DFT results

Compound & Space group & Functional & Energy of formation [eV/atom] \\
\hline
silver gold indium antimonide AgAu$_{2}$InSb$_{2}$ & P$\bar{4}$m2, #115 & r2SCAN-L & -0.02 \\